## (110)-oriented tetragonal Ti2ZnAl surface [P4/mmm, No. 123]
r2SCAN results
surface energy per unit area: 1.75 J/m^2

## (100)-oriented orthorhombic Co3Al2Ge2 surface [Immm, No. 71]
r2SCAN results
surface energy per unit area: 1.61 J/m^2